With HSE06, we obtain for RuInSe4 (P21/c) a computed E_gap of 0.0 eV. With HLE16, we obtain for cadmium indium sulfide (R-3m) (on the lattice of CdBi2S4) (remark: doubtful) an orientationally averaged effective hole mass (harmonic average) of 1.780 m₀. When unstrained CdIn2S4 (Fd-3m) is measured, the hole mass is 0.3 m_e.